Calculated properties

We ran LAK on r2SCAN geometries on an O atom (bonded to 2 Ga and 1 Zn; 3.21 Å from the defect) at an O vacancy holding one H (charge +1; as H on metal; the missing O was bonded to 2 Ga and 1 Zn; nearest metals Zn at 1.9 Å, Ga at 2.0 Å, Ga at 3.1 Å, Zn at 3.3 Å and Zn at 3.5 Å) in amorphous Ga-Zn oxide (Ga:Zn = 1:1) (remark: such values missed their lab check; a learned potential made the glass) and found that its quadrupole coupling C_Q of ¹⁷O is 5.28 MHz.
We ran DFT-PBEsol on a supported Ag_5 cluster on bare RuO₂(110) (most favorable adsorption geometry found, cluster unreacted with the surface) (remark: the same calculation in r2SCAN+rVV10 missed its lab check; the slab's magnetism may be an artefact) and found that its binding energy per atom against isolated adatoms (positive if bound) is 0.81 eV, its energy to detach one atom as an isolated adatom is 1.07 eV, its energy per atom relative to the bulk metal is 0.64 eV, its binding energy per atom against free atoms (positive if bound) is 2.45 eV and its energy to split into adsorbed clusters of 3 and 2 atoms is 0.93 eV.
When the surface reaction RhF₄(ads) → RhF₃(ads) + F(ads) on Al/Rh-terminated RhAl(110) initially covered with 7.9 C adatoms per nm² (lateral cell area: 1.01 nm²) is calculated with RPBE//rev-vdW-DF2 (remark: the surface itself rearranges; a bond is so stretched that an adsorbate may be little more than its pieces; the layer rearranges into a lower form than its reference; an adsorbed state may be short-lived; the layer rearranges into a higher form than its reference, and a lower one may exist; the layer has a lower arrangement that the search missed; counts from the reactant's rearranged layer; may include a further rebuilding of the surface; the layer is metastable; no saddle was found on the path; further bonds break past the saddle), the energy of the proposed path's top above the separately adsorbed products is 2.25 eV.
When the encounter complex for gas-phase conversion of ZrH₂Cl₂ and SiH₄ into ZrH₃Cl and SiH₃Cl by ligand exchange (singlet state) is calculated with ωB97X-D3(BJ), the Si-Cl distance (bond that the reaction forms) is 4.50 Å and the Si-Cl Mayer bond order (bond that the reaction forms) is 0.00.
When the Va_O–F_O center in argutite (GeO₂) (charge 0, spin 1/2, about C2v symmetry, nucleus: O with 3 Ge at 1.85 to 1.87 Å, 1.87 Å from the atom with the most spin, mean of 2 alike) is calculated with DFT-HSE06, the principal ¹⁷O hyperfine value (smallest in size) is -47.9 MHz, the principal ¹⁷O hyperfine value (middle in size) is -48.1 MHz, the principal ¹⁷O hyperfine value (largest in size) is -73.4 MHz and the core-polarization part of the isotropic ¹⁷O hyperfine coupling is 6.02 MHz.
When W on Hf's site next to interstitial O in HfZrO4 [Pc] (polar orthorhombic phase, Hf and Zr in alternate (001) planes, charge -2, spin 1, about C1 symmetry, nucleus: Zr with 8 O at 2.06 to 2.87 Å, 3.51 Å from the atom with the most spin) is calculated with r2SCAN on HSE06 geometries (remark: hardly checked against measurements for such a metal; the isotropic part lacks core polarization; in a test radical the isotropic part was over 25% off the all-electron value), the axial ⁹¹Zr hyperfine coupling b (A∥ = a + 2b) is -0.26 MHz.
We ran DD-PBE0 on r2SCAN geometries on an extra Fe atom in organosilicate glass (SiCOH) with one methyl group to each Si (charge: +1, configurational average over supercells) (remark: not checked against measurements; the glass is a bond-switching model) and found that its barrier to migrate 10 Å from its lowest site is 0.95 eV.
We ran G0W0@ωB97X-D3(BJ)//ωB97X-D3(BJ) on gaseous Pd(PMe3) (name: (trimethylphosphine)palladium) (remark: not checked against measurements) and found that its binding energy of occupied level 7 (counted from the highest, with levels of like energy grouped) is 14.0 eV, its binding energy of occupied level 8 (counted from the highest, with levels of like energy grouped) is 14.8 eV, its binding energy of occupied level 9 (counted from the highest, with levels of like energy grouped) is 15.2 eV, its binding energy of occupied level 10 (counted from the highest, with levels of like energy grouped) is 17.7 eV, its binding energy of occupied level 11 (counted from the highest, with levels of like energy grouped) is 22.3 eV and its binding energy of occupied level 12 (counted from the highest, with levels of like energy grouped) is 24.1 eV.
When a vacancy on the C sublattice at the C core of the vacancy-type Frank partial in hexagonal SiC [P6₃mc] (polytype 4H, Burgers vector b = 1/4[0001], line sense ⟨11-20⟩, fault lying in (0001), best core structure located, defects 12.3 Å apart along the core) is calculated with DFT-r2SCAN (remark: not checked against measurements), the transition level above the bulk valence band (+1/0, at the core) is 0.84 eV, the transition level above the bulk valence band (+2/+1, in the bulk) is 1.21 eV, the transition level above the bulk valence band (+1/0, in the bulk) is 1.41 eV, the transition level above the bulk valence band (0/-1, in the bulk) is 2.30 eV and the transition level above the bulk valence band (-1/-2, in the bulk) is 2.31 eV.
We ran HSE06 on r2SCAN geometries on an O atom (bonded to 2 Ga and 1 Zn; 2.32 Å from the defect) at an O vacancy with one H 2.3 Å away (charge -1; as H on metal; the missing O was bonded to 2 Ga and 1 Zn; the metals nearest to the vacant site are Zn at 1.2 Å, Ga at 1.7 Å, Ga at 2.5 Å, Ga at 3.0 Å and Ga at 3.1 Å) in amorphous ternary oxide containing gallium and zinc in a mole ratio of 2 to 1 (remark: such values missed their lab check; a learned potential made the glass; metals trap two of the electrons; the sign means little, as η is near 1) and found that its quadrupole coupling C_Q of ¹⁷O is 4.88 MHz.
When the reaction CH4* → CH3* + H* on Ru/Si-terminated CsCl-type RuSi(110) precovered with 8.2 CH3 per nm² (0.97 nm² cell) is calculated with rev-vdW-DF2 (remark: the barrier may be too high, as the path starts above the reactants' lowest state; the surface itself rearranges; the layer rearranges into a higher form than its reference, and a lower one may exist), the C-H distance in the transition state (breaking bond) is 1.62 Å, the magnitude of the transition state's imaginary frequency (rigid slab) is 800 cm-1, the net Bader charge on the adsorbate in the transition state is -0.18 e and the zero-point correction to the forward barrier is -0.08 eV.
We ran harmonic transition-state theory on rev-vdW-DF2 on the reaction AlH(CH3)2* → Al(CH3)2* + H* on Al-terminated θ-CuAl2(001) precovered with 2.2 hfac per nm² (1.83 nm² cell, hfac: hexafluoroacetylacetonate) (remark: this method missed its lab check on clean surfaces' barriers; the layer rearranges into a lower form than its reference; the layer has a lower arrangement that the search missed; counts from the reactant's rearranged layer; the search may have missed a lower arrangement of the layer) and found that its log10 of the forward rate constant in s⁻¹ (200 °C) is 7.9, its log10 of the forward rate constant in s⁻¹ (300 °C) is 8.9, its log10 of the forward rate constant in s⁻¹ (400 °C) is 9.6 and its log10 of the backward rate constant in s⁻¹ (300 °C, per site at unit coverages) is 10.8.
We ran DFT-r2SCAN on Arᵢ in hexagonal WC [P6̄m2] (alternative low-energy site, Ar kicks out a host C atom and occupies its site, coordinated by 6 W and 3 C, 0.43 Å from the nearest ideal C position, with host C displaced off-lattice) (remark: rough, from a coarse k-mesh) and found that its relaxation volume is 15.2 Å³.
We ran r2SCAN+rVV10 on a 3-atom Mn cluster on Si(100)-(2×1):H with one H on each dimer atom (lowest-energy configuration found, surface reaction allowed) (remark: this method missed its lab check; it reacts with the surface, and a lower structure may well be missing) and found that its binding energy per atom against free atoms (positive if bound) is 2.23 eV.
When one impact of a neutral 25 eV Ar atom on pristine amorphous Al₂O₃ surface (normal impact, 0.1 Å off the highest Al site, straight-line path 0.10 Å from an Al 0.5 Å beneath the top and 1.69 Å from an O at the top, slab temperature 0 K) is calculated with DFT-r2SCAN (remark: not checked against measurements; one trajectory, not a mean; a learned potential made the glass), the lasting energy change (of the relaxed slab and whatever left it, at rest, over the untouched slab and the free projectile) is 0.46 eV.
We ran r2SCAN+rVV10 on the etch step (*Ge)2(*GeH)Ge• + CF4(g) → (*Ge)2(*GeH)GeF + CF3(g) (the dangling bond taking F from CF4) on hydrogen-passivated Ge(100)-2×1 surface with one hydrogen atom on each dimer atom (1.28 nm² slab model) (remark: its k-points omit Γ, so the gap may be too wide) and found that its highest occupied level of the slab (before the step, relative to vacuum) is -4.93 eV, its lowest unoccupied level of the slab (before the step, relative to vacuum) is -4.18 eV and its highest occupied level of the slab (after the step, with any gaseous product gone, relative to vacuum) is -5.22 eV.
We ran r2SCAN-D4/SMD//B3LYP-D4 with no outer waters on the binding of C₂H₄O₃ to [WO₄]²⁻ in water to give [WO₂(C₂H₂O₃)(OH)₂]²⁻ (ligand, in any protonation state: glycolate) (remark: not checked against measurements, and ωB97M-V/SMD's mean absolute error on binding constants is 9.3 log units) and found that its log10 of the equilibrium constant at 25 °C is 5.6.
We ran HSE06-D3(BJ)//r2SCAN+rVV10 on the reaction Y(OCH3)3* + 3 H* (on O) → Y vacancy holding 3 H + Y(OCH3)3(g) at a top Y atom (originally bonded to 5 O) on bare bixbyite-type Y₂O₃(111) (A = 1.94 nm² per surface cell) (remark: not checked against measurements) and found that its desorption energy of the etch product is 7.45 eV.
When the band of the bend of OH bonded to Ga (one mode per cell) at the reacting site before the step O-H* + Si2Cl6 → O-Si(SiCl3)Cl2* + HCl (SiCl3 = trichlorosilyl) on a-InGaZnO₄ surface at a coverage of 6.9 OH/nm² (A_cell = 1.2 nm²) is calculated with DFT-PBEsol (remark: such values missed their lab check in r2SCAN+rVV10; one small patch, and a learned potential made the glass), the harmonic wavenumber is 1016 cm-1.
We ran DD-RSH-CAM on Taᵢ in ferroelectric LiNbO₃ [R3c] (remark: a lower state may be missing; spin-orbit coupling matters here, and is left out; less sure for a partly filled d or f shell; the guest may have taken a host atom's site; this method missed its lab check) and found that its transition level below conduction band (+4/+3) is 1.04 eV.
When the band of the symmetric Al-C stretch of CH3 bonded to Al (one mode per cell) at the reacting site after the step Hf-O-H* + AlMe3 → Hf-O-AlMe2* + CH4 (earlier: HfCl4 binds at O-H and loses Cl as HCl, then H2O replaces the grafted group's Cl with OH, releasing HCl (three times)) on (101) surface of α-cristobalite SiO₂ with 4.9 Q³ silanols/nm² (A_cell = 1.6 nm²) is calculated with DFT-PBEsol (remark: not checked against measurements; the product may have lower forms), the infrared intensity (per cell, field normal to the surface) is 4.6 km/mol.
We ran DFT-r2SCAN on ScAl [Pm-3m] and found that its lattice constant a is 3.371 Å.
When Cr_Al in wurtzite AlN (charge -1, spin 2, about C3v symmetry, nucleus: Al with 4 N at 1.85 to 1.91 Å, 3.08 Å from the atom with the most spin, mean of 3 alike) is calculated with PBEsol on HSE06 geometries (remark: the isotropic part lacks core polarization), the isotropic ²⁷Al hyperfine coupling a is 2.91 MHz and the axial ²⁷Al hyperfine coupling b (A∥ = a + 2b) is 0.63 MHz.
When the transition state of the gas-phase protolysis Co(acac)2 + HI → Co(acac)I + Hacac (quartet path; Hacac: acetylacetone (enol), acac: acetylacetonate) is calculated with ωB97X-D3(BJ), the H-O distance (forming bond) is 1.11 Å and the H-O Mayer bond order (forming bond) is 0.56.
We ran DLPNO-CCSD(T)/CBS//B3LYP-D4 plus ωB97M-V/SMD solvation with no outer waters on the exchange reaction HF + [TaF(OH)₅]⁻ ⇌ H₂O + [TaOF₂(OH)₂(H₂O)]⁻ in aq. solution (remark: not checked against measurements, and ωB97M-V/SMD's mean absolute error on binding constants is 9.3 log units) and found that its log10 of the equilibrium constant at 25 °C is 13.9.
When a recoiling Te atom in Sb2Te3 (tetradymite structure, bonded to 3 Sb, 140-atom cell at 0 K, at r2SCAN+rVV10's lattice, kicked along [-1 0.34 0.66 -0.45], 100° from pointing at a bonded neighbour, on a line that passes 1.7 Å from the Te atom 3.5 Å ahead, one trajectory after a recoil of 17.2 eV) is calculated with PBEsol on r2SCAN geometries (remark: not checked against measurements), the energy stored in the relaxed damage is 2.41 eV.
When Fe_1 on Co(0001) (no chemical reaction with the support) is calculated with r2SCAN+rVV10 (remark: this method missed its lab check), the binding energy against the free atom (positive if bound) is 4.09 eV.
We ran DFT-HSE06 on Fe_Zr in monoclinic ZrO₂ [P2₁/c] (charge -2, spin 2, about C1 symmetry, nucleus: Fe with 6 O at 2.09 to 2.34 Å, part of the defect and with the most spin) (remark: transition-metal guests' couplings missed their lab check; the orbital term is left out, and may be large) and found that its isotropic ⁵⁷Fe hyperfine coupling a is -22.2 MHz and its axial ⁵⁷Fe hyperfine coupling b (A∥ = a + 2b) is 5.80 MHz.
When the reaction Si-O + H2 → Si-H + H-O of one molecule with one Si-O bond in amorphous-phase MgSiO₃ (for cleavage of an individual 1.65 Å Si–O bond chosen for a low-lying transition state, target Si bearing 4 O, departing O shared by 1 Si and 2 Mg at 93° and 113° to that bond) is calculated with PBE0-D3(BJ) on r2SCAN+rVV10 geometries (remark: a learned potential made the glass; the highest of 2 saddles), the calculated gap of the cell at Γ (at the transition state) is 5.79 eV.
When RhH(CO)₄* → RhH(CO)₃* + CO* on Rh(111) precovered with 9.9 H atoms/nm² (lateral cell area: 1.01 nm²) is calculated with harmonic transition-state theory on r2SCAN+rVV10//rev-vdW-DF2 (remark: the same calculation in rev-vdW-DF2 missed its lab check on clean surfaces' barriers; an adsorbed state may be short-lived; it may split as it lands; the slab's lower magnetic state isn't used; may be too fast, as any rise to the separated fragments isn't counted), the log10 of the forward rate constant in s⁻¹ (200 °C) is 12.5, the log10 of the forward rate constant in s⁻¹ (300 °C) is 12.5 and the log10 of the forward rate constant in s⁻¹ (400 °C) is 12.5.
When a Zn atom (bonded to 3 Pt of the surface) of the adsorbed product of the step ZnEt* → Zn* + Et* (earlier: ZnEt2 dissociates at its bond to Et) on clean Pt(111) (adsorbate coverage of 0.94 per nm²) is calculated with RPBE ΔSCF on r2SCAN+rVV10 geometries (remark: not checked against measurements; the program warned about the relaxation's electronic state; the product may have lower forms), the core-level Zn 2p3/2 binding-energy shift (relative to Zn bonded to 2 C in gaseous ZnEt2, after adding the adsorbate-free surface's work function) is -1.83 eV.
When Si-doped antipolar orthorhombic Pbca Hf₀.₇₅Zr₀.₂₅O₂ with 3.12% of the cation sites occupied by Si (no applied stress, one SQS realization with cell contents Hf₂₃Zr₈SiO₆₄) is calculated with HSE06 on r2SCAN+rVV10 geometries (remark: not checked against measurements), the energy relative to the polar Pca21 phase is 2.2 meV per formula unit.